compound & space group & system & method & atomic volume [Å³ per atom] \\
\hline
Cd5SSeTe3 & R3m & +0.8% [0001] uniaxial strain & r²SCAN & 32.0 \\
SnZnS2 & R3m & ε_biax = +1.5% in the (0001) plane & LDA & 23.1 \\